Calculated properties

[PBEsol+D3] SrBiO₂I (Cmcm), -0.5% [100] uniaxial strain: hole effective mass (harmonic mean over directions) = 1.727 mₑ, E_strained − E_unstrained = 0.171 meV atom⁻¹, axial stress under uniaxial loading (tensile positive) = -0.500 GPa